Ag3Co3SeS5 (space group Cm) was studied in r2SCAN+rVV10, where its hole mass (harmonic mean over directions) equals 1.103 m_e.
Within r2SCAN, BaSr3S4 (space group P4/mmm) is found to have a lowest optical phonon at the zone centre (negative if imaginary) of 54.60 cm⁻¹, a mean lattice thermal conductivity at 300 K of 5.949 W/(m K), a lattice thermal conductivity across the c axis at 300 K of 6.608 W/(m K), a lattice thermal conductivity along the c axis at 300 K of 4.631 W/(m K) and a mean lattice thermal conductivity at 300 K with a single isotope of each element of 5.979 W/(m K).
Within SevenNet-0 (machine-learned potential), In2GaTe2Se (space group P-3m1) is found to have a shear modulus (Hill average) of 14.38 GPa, a Young's modulus (Hill average) of 38.66 GPa, an elastic constant C11 of 58.61 GPa, an elastic constant C12 of 28.03 GPa, an elastic constant C13 of 36.32 GPa and an elastic constant C33 of 55.09 GPa.
orthorhombic AlGa₂As₃ (space group Cmc2₁) was studied in PBEsol, where its longitudinal speed of sound in a polycrystal equals 5.114 km/s, its transverse speed of sound in a polycrystal equals 2.928 km/s and its elastic Debye temperature equals 342.0 K.